{"compound": "rhombohedral bismuth telluride", "system": "N substituting for Te, site 6c at 0 0 0.21, in the growth that favours it most", "method": "r2SCAN+rVV10 with HSE06 band edges", "ΔE_f(q = +1) with the Fermi energy at the VBM [eV]": 4.19, "ΔE_f(q = 0) with the Fermi energy at the VBM [eV]": 3.50, "ΔE_f(q = -1) with the Fermi energy at the VBM [eV]": 3.50}
{"compound": "Cd4BeSe5", "space_group": "I-4, no. 82", "system": "Se antisite on the Cd site, in the growth that favours it most", "method": "r2SCAN+rVV10 with HSE06 band edges", "remark": "further charges may be stable", "ΔE_f(q = +2) with the Fermi energy at the VBM [eV]": 0.77, "ΔE_f(q = +1) with the Fermi energy at the VBM [eV]": 0.93, "ΔE_f(q = 0) with the Fermi energy at the VBM [eV]": 1.39, "ΔE_f(q = -1) with the Fermi energy at the VBM [eV]": 3.08, "ΔE_f(q = -2) with the Fermi energy at the VBM [eV]": 4.61}
{"compound": "Pb2NbO2(SeO3)2Cl", "space_group": "P21, no. 4", "system": "Cl vacancy, in the growth that favours it most", "method": "r2SCAN with HSE06 band edges", "remark": "further charges may be stable", "ΔE_f(q = +1) with the Fermi energy at the VBM [eV]": -1.46}
{"compound": "LaCuS2", "space_group": "P21/c, no. 14", "system": "Zr substituting for La, in the growth that favours it most", "method": "r2SCAN with HSE06 band edges", "remark": "further charges may be stable", "ΔE_f(q = +1) with the Fermi energy at the VBM [eV]": -0.05, "ΔE_f(q = 0) with the Fermi energy at the VBM [eV]": 1.61, "ΔE_f(q = -1) with the Fermi energy at the VBM [eV]": 3.85, "ΔE_f(q = -2) with the Fermi energy at the VBM [eV]": 6.07, "ΔE_f(q = -3) with the Fermi energy at the VBM [eV]": 8.44}
{"compound": "ordered Ge0.25Si0.75O2", "space_group": "P3221, no. 154", "system": "vanadium substituting for Ge, in the growth that favours it most", "method": "r2SCAN with HSE06 band edges", "ΔE_f(q = +1) with the Fermi energy at the VBM [eV]": -2.71, "ΔE_f(q = 0) with the Fermi energy at the VBM [eV]": 0.66, "ΔE_f(q = -1) with the Fermi energy at the VBM [eV]": 5.77}
{"compound": "SrZn2O3", "space_group": "Immm, no. 71", "system": "Li substituting for Sr, in the growth that favours it most", "method": "r2SCAN with HSE06 band edges", "remark": "further charges may be stable", "ΔE_f(q = +1) with the Fermi energy at the VBM [eV]": 2.17, "ΔE_f(q = 0) with the Fermi energy at the VBM [eV]": 1.98, "ΔE_f(q = -1) with the Fermi energy at the VBM [eV]": 2.11}
{"compound": "ScAlCO", "space_group": "P63mc, no. 186", "system": "Al vacancy, in the growth that favours it most", "method": "r2SCAN with HSE06 band edges", "remark": "further charges may be stable", "ΔE_f(q = -3) with the Fermi energy at the VBM [eV]": 8.83}
{"compound": "Cd(CH4N2S)2(SCN)2·2H2O", "space_group": "P-1", "system": "In on Cd's site, in equilibrium with the phases into which the crystal would decompose", "method": "r2SCAN+rVV10 with HSE06 band edges", "ΔE_f(q = +1) with the Fermi energy at the VBM [eV]": -1.16, "ΔE_f(q = 0) with the Fermi energy at the VBM [eV]": 1.60, "ΔE_f(q = -1) with the Fermi energy at the VBM [eV]": 4.51}
{"compound": "Mg2CdSeS2", "space_group": "Cmc21", "system": "Se vacancy, in the growth that favours it most", "method": "r2SCAN+rVV10 with HSE06 band edges", "ΔE_f(q = +2) with the Fermi energy at the VBM [eV]": -1.33, "ΔE_f(q = +1) with the Fermi energy at the VBM [eV]": 0.63, "ΔE_f(q = 0) with the Fermi energy at the VBM [eV]": 1.93, "ΔE_f(q = -1) with the Fermi energy at the VBM [eV]": 5.48, "ΔE_f(q = -2) with the Fermi energy at the VBM [eV]": 9.21}
{"compound": "CaAl2Si2-type BaCd2As2", "system": "Ba vacancy, in the growth that favours it most", "method": "r2SCAN+rVV10 with HSE06 band edges", "ΔE_f(q = 0) with the Fermi energy at the VBM [eV]": 1.59, "ΔE_f(q = -1) with the Fermi energy at the VBM [eV]": 1.60, "ΔE_f(q = -2) with the Fermi energy at the VBM [eV]": 1.66}
{"compound": "CdGa4Sb4Se", "space_group": "R3m, no. 160", "system": "Tb substituting for Cd, in the growth that favours it most", "method": "r2SCAN+rVV10 with HSE06 band edges", "ΔE_f(q = +1) with the Fermi energy at the VBM [eV]": 1.44, "ΔE_f(q = 0) with the Fermi energy at the VBM [eV]": 2.23}
{"compound": "BiF5", "space_group": "I4/m", "system": "Sn on Bi's site, in equilibrium with the phases into which the crystal would decompose", "method": "r2SCAN+rVV10 with HSE06 band edges", "ΔE_f(q = +1) with the Fermi energy at the VBM [eV]": 0.47, "ΔE_f(q = 0) with the Fermi energy at the VBM [eV]": 1.35, "ΔE_f(q = -1) with the Fermi energy at the VBM [eV]": 4.16}
{"compound": "Ca2Ti3O8", "space_group": "C2/m", "system": "F on O's site, site 8j at 0.1 0.22 0.89, in the growth that favours it most", "method": "r2SCAN with HSE06 band edges", "remark": "further charges may be stable", "ΔE_f(q = +1) with the Fermi energy at the VBM [eV]": -3.50}
{"compound": "Ga2Te5 (digallium pentatelluride)", "space_group": "Cc, no. 9", "system": "Te vacancy, site 4a at 0.0 0.24 0.73, in the growth that favours it most", "method": "r2SCAN+rVV10 with HSE06 band edges", "remark": "further charges may be stable", "ΔE_f(q = +2) with the Fermi energy at the VBM [eV]": 1.24, "ΔE_f(q = 0) with the Fermi energy at the VBM [eV]": 1.14}
{"compound": "cubic potassium antimonide", "space_group": "Fm-3m, no. 225", "system": "Sb vacancy, in the growth that favours it most", "method": "r2SCAN+rVV10 with HSE06 band edges", "ΔE_f(q = +3) with the Fermi energy at the VBM [eV]": -0.67, "ΔE_f(q = +2) with the Fermi energy at the VBM [eV]": -0.84, "ΔE_f(q = +1) with the Fermi energy at the VBM [eV]": -0.15, "ΔE_f(q = 0) with the Fermi energy at the VBM [eV]": 1.30}
{"compound": "ZnWN2", "space_group": "P63/mmc, no. 194", "system": "Zn vacancy, in equilibrium with the phases into which the crystal would decompose", "method": "r2SCAN with HSE06 band edges", "remark": "Its formation energy is below zero at every Fermi level, so either the crystal takes up this defect in bulk, or a competing phase that would limit it isn't listed", "ΔE_f(q = 0) with the Fermi energy at the VBM [eV]": -0.49, "ΔE_f(q = -1) with the Fermi energy at the VBM [eV]": -0.48, "ΔE_f(q = -2) with the Fermi energy at the VBM [eV]": -0.43}